Simulation summary

Crystal  Symmetry  System  Functional  Remark  Result
amorphous phase of In-Ga-Zn-O with 1:2:1 cation stoichiometry  -  O atom (neighbours Ga at 1.80 Å (which has 4 O), Ga at 1.87 Å (4 O), Ga at 1.91 Å (5 O)), defect-free, quenched sample 1  HSE06 ΔSCF on r2SCAN geometries  not checked against measurements; a learned potential made the glass  ΔBE(O 1s) relative to the O mean in the defect-free film 0.96 eV
dissociative electron capture by gaseous SiHFBr to give SiHBr + F⁻  -  -  PBE0-D3(BJ)//ωB97X-D3(BJ)  not checked against measurements  0 K thermochemical threshold energy 1.88 eV
a-Si3N4 slab terminated by NH2 (4.3 nm⁻²) and NH (4.3 nm⁻²)  -  reaction N-H* + MoCl5 → N-MoCl4* + HCl at a full inhibitor layer of acetic acid (bound by AcOH + NH2* → C2H3O2* + NH3; 4.3 per nm²), 1.16 nm² cell, gas at 10 Pa  transition-state theory on optB88-vdW//r2SCAN+rVV10  not checked against measurements; a higher saddle may lie on the way; from a constrained structure, not a true saddle; its edge-sharing tetrahedra may be unusually reactive; one patch of a glass that a learned potential made; the slab has a lower form; with estimated vibrations  Arrhenius activation energy of the surface reaction starting from the adsorbed state at 400 °C 0.50 eV; lg(k/s⁻¹) for the reaction starting from the adsorbed state, 400 °C 9.4; decadic logarithm of the reaction probability per incident molecule at 400 °C -3.3
B1-phase GaN with Ca occupying 12.5% and Ti occupying 12.5% of cation sites  -  stress-free, one quasi-random Ga36Ca6Ti6N48 cell  LDA  the same calculation in HSE06 missed its lab check  computed energy band gap (counting any defect levels) 1.87 eV
gaseous SnH(NMe2)  -  name: (dimethylamido)hydridotin  binary-encounter-Bethe (BEB) theory on Hartree-Fock orbitals with an ωB97M-V threshold  not checked against measurements  electron-impact total ionization cross section (TICS) at 10 eV 0.601 Å²; electron-impact total ionization cross section (TICS) at 12 eV 1.51 Å²; electron-impact total ionization cross section (TICS) at 15 eV 2.99 Å²; electron-impact total ionization cross section (TICS) at 20 eV 5.79 Å²; electron-impact total ionization cross section (TICS) at 30 eV 9.56 Å²; electron-impact total ionization cross section (TICS) at 50 eV 12.2 Å²
Ir(111)-(2×2) with 0.25 ML of O in fcc sites  -  C atom (in C4H10AlO; bonded to H, O and 2 C) of reacted AlMe2(OiPr) (split into C4H10AlO (on Ir and O) and CH3 (on O)), coverage 0.98 per nm²  RPBE ΔSCF on r2SCAN+rVV10 geometries  its lab check passed, but had no case like this; other products may be lower  EB(C 1s) (EF = 0, calibrated to one experimental line) 285.93 eV
pair of neutral Na and Pb atoms in vacuum  -  lowest electronic state found, relative to the separate atoms  scalar-relativistic CCSD(T)  not checked against measurements; lacks spin-orbit coupling, which matters here  pair interaction energy at an interatomic distance of 2.6 Å -0.896 eV
monoclinic (P21/c) HfO2 with Gd on 6.25% of the cation sites and F on 3.12% of the anion sites  -  stress-free, one quasi-random Hf30Gd2O62F2 cell  r2SCAN+rVV10  not checked against measurements  shortest axis of the pseudocubic unit cell 5.127 angstrom; pseudocubic lattice parameter bpc, with apc ≤ bpc ≤ cpc 5.203 angstrom; longest edge of the pseudocubic cell 5.285 angstrom
α-cristobalite SiO2(101) with 4.9 single Si-OH groups per nm²  -  reaction O-SiMe2(NMe2)* + HCOOH → O-SiMe2(O2CH)* + HNMe2 (co-reactant's ligand exchange; following O-H* + SiMe2(NMe2)2 → O-SiMe2(NMe2)* + HNMe2; the grafted Si is bonded to one O of the surface), 1.63 nm² cell  r2SCAN+rVV10  the saddle may be that of another motion  zero-point energy correction to the activation energy from the adsorbed state 0.05 eV; zero-point vibrational energy (ZPVE) correction to the TS energy, relative to the separated reactants 0.05 eV
ordered Hf0.5Zr0.5O2  Pc  calcium interstitial (Ca_i), an ordered alloy, in the lowest form on its migration path  r²SCAN  depends on the cell's size; a rival form or path lies close; not checked against measurements  algebraically smallest eigenvalue of Pij, the elastic dipole tensor, in the +2 charge state with EF at the valence-band edge (positive if the crystal expands) 23.5 eV; P2 (principal elastic dipole components ordered P1 ≤ P2 ≤ P3, positive = expansive), q = +2, EF = E_VBM 27.0 eV; most positive principal value of the elastic dipole tensor for charge state +2, Fermi level pinned at the VBM (positive for an expansive defect) 30.4 eV
MoP4  C2/c  r2SCAN structure, axes a < c < b  HSE06  its Fermi surface is small, so slight doping could change this greatly; this method found a gap on its coarse mesh, which may be false  resistivity × mean free path (constant MFP, based on direction-averaged conductivity) 2950 ×10⁻¹⁶ Ω m²
H_i near the SiO2/Si-strained Si0.75Ge0.25(001) interface  -  8.3 Å into the Si0.75Ge0.25 from interface 1, bonded to 1 Ge + 1 Si at charge +1, bonded to 1 Si at charge -1  HSE06  one site in one model  total spin magnetization in charge state 0 1 Bohr magnetons; d_min of the H atom (bond to Si, q = 0) 1.589 angstrom; partial charge of the hydrogen atom from intrinsic atomic orbitals, charge state 0 -0.10 e; largest atomic Hirshfeld spin population, on Ge, charge state 0 0.19 Bohr magnetons
C2 adsorbed on Ru(10-11)  -  -  rev-vdW-DF2  -  minimum bond length from adsorbed-species carbon to surface ruthenium 2.04 angstrom; C–C bond length in the adsorbate 1.40 angstrom
stepped Rh(211) with one Rh atom at a depth of 0.7 Å replaced by W  -  -  rev-vdW-DF2  this method missed its lab check on pure metals  substitution energy of W for Rh relative to bulk W and bulk Rh -0.76 eV; impurity segregation energy, E(this site) − E(same site type 4.5 Å deep) 0.16 eV
bare copper(111)  -  reaction C4H10N* + H2 → BuNH2 + H* at a full inhibitor layer of butylamine (bound by BuNH2 → C4H10N* + ½ H2; 6.1 per nm²), 1.48 nm² cell  rev-vdW-DF2//r2SCAN+rVV10  r2SCAN+rVV10 missed its lab check on layers' densities and losses; a higher saddle may lie on the way; an unconfirmed saddle; the saddle may be that of another motion  ETS relative to the separated reactants 0.73 eV; highest energy barrier from a minimum lying on the path itself 0.25 eV
the gas-phase dissociative ionization e⁻ + SiCpCl2 → SiCpCl⁺ + Cl + 2 e⁻  -  -  CCSD(T)//ωB97X-D3(BJ)  not checked against measurements  0 K thermochemical threshold energy 10.70 eV
gaseous SiH3OO  -  name: silylperoxyl radical  ωB97M-V//ωB97X-D3(BJ)  -  anion relaxation energy, E(rearranged minimum) − E(neutral geometry) -1.44 eV
Hf(NH3)CpCl adsorbed on Hf/N-terminated HfN(100)  -  -  rev-vdW-DF2  this method missed its lab check; the program warned about an electronic state  formation energy w.r.t. Hf(s) + CH4(g) + HCl(g) + NH3(g) + H2(g) 1.52 eV
loss of one F atom from adsorbed Ti(NH2)F4 to the N/Ti-terminated TiN(100) surface, leaving Ti(NH2)F3* and F*  -  -  rev-vdW-DF2  this method missed its lab check  ETS − EIS, with the adsorbed reactant as initial state 1.34 eV
P4mm PbTiO3(001) ferroelectric capacitor with RuO2-terminated SrRuO3(001) top and bottom electrodes in short circuit  -  9 cation planes thick, ending in PbO, cubic perovskite SrRuO3 strained to fit the film, abrupt single-domain model  TASK on r2SCAN+rVV10 geometries  not checked against measurements; the film is so thin that its interfaces distort its middle  normal component of the electric field within the film (negative if directed against the polarisation) -4.2 MV/cm
reaction SiN(CH3)2* + H* → HN(CH3)2* + Si* on Si-terminated MnP-type RhSi(011) (axes b < a < c)  -  -  harmonic transition-state theory on r2SCAN+rVV10//rev-vdW-DF2  the same calculation in rev-vdW-DF2 missed its lab check on barriers; only an estimate, as no saddle converged  lg(kf/s⁻¹) at 200 °C, site-normalised, unit coverages 5.3; lg(kf/s⁻¹) at 300 °C, site-normalised, unit coverages 6.7; lg(kf/s⁻¹) at 400 °C, site-normalised, unit coverages 7.7; log10(k_rev/s⁻¹) at 300 °C, per site at unit coverages 4.2
α-Al2O3  -  carbon incorporated on the oxygen sublattice (CO), charge +2, C1 symmetry  HSE06 at r2SCAN's lattice  -  ⟨d(C–O)⟩ over 2 O neighbors of the defect C 1.539 angstrom
pair of neutral He and La atoms in vacuum  -  lowest electronic state found  scalar-relativistic r2SCAN  -  highest occupied molecular orbital (HOMO) energy at r = 2.4 Å -2.85 eV; highest occupied molecular orbital (HOMO) energy at r = 2.6 Å -2.87 eV; highest occupied molecular orbital (HOMO) energy at r = 2.8 Å -2.89 eV; highest occupied molecular orbital (HOMO) energy at r = 3 Å -2.90 eV; highest occupied molecular orbital (HOMO) energy at r = 3.25 Å -2.91 eV
amorphous Ta2O5 with 4.7 OH/nm²  -  reaction O-H* + MoO2Cl2 → O-MoO2Cl* + HCl at a full inhibitor layer of trimethoxy(propyl)silane (bound by Si(nPr)(OMe)3 + H* → SiC5H13O2* + CH4O; 1.6 per nm²), 1.27 nm² cell  rev-vdW-DF2//r2SCAN+rVV10  not checked against measurements; one patch of a glass that a learned potential made; the slab has a lower form  ETS relative to the separated reactants -0.15 eV; activation barrier from the adsorbed state 0.65 eV; ETS(inhibited) − ETS(uninhibited), each at its best site 0.99 eV; energy of the adsorbed products relative to the separated reactants -0.60 eV; reaction energy from the separated reactants to the separated products -0.20 eV